## TiPt3CuAg in Pm
rev-vdW-DF2 results
remark: doubtful: it includes the strain energy of another functional's geometry
enthalpy of mixing ΔH_mix from the Cmmm end members TiPt3Ag2 and TiPt3Cu2: 17.77 meV per atom